DFT results

Task: estimate the vdW-DF-cx result for Ag2ZnGeTe4 (I-4).
Answer: calculated band gap 0.00 eV

Q: What does HISS+SOC give for AlBNAs (Pmm2) (on the lattice of AlBNP)?
A: The calculated band gap is 0.00 eV.